Within HSEsol, BaCa₂Zn₂CdIn [R3̄m] (2 + 2 superlattice) is found to have a density of states N(E) averaged over approximately E_F ± 0.4 eV of 0.519 states/eV per atom. TaVIr2 [P4/mmm] (2 + 2 superlattice) was studied in PBEsol, where its density of states N(E) averaged over approximately E_F ± 0.4 eV equals 0.935 states/eV per atom. Within PBEsol, BaMgCoGa₂ [P4/mmm] is found to have a C33 of 148.3 GPa, a C44 of 28.76 GPa, a Poisson's ratio (Hill) of 0.220, a longitudinal wave speed c_L in a polycrystal of 4.667 km s⁻¹, a polycrystalline transverse sound velocity of 2.795 km s⁻¹ and a Θ_D (elastic) of 333.4 K. Within PBEsol, CoNiInBi [Pmn2₁] is found to have a density of states N(E) averaged over approximately E_F ± 0.4 eV of 0.823 states/eV per atom.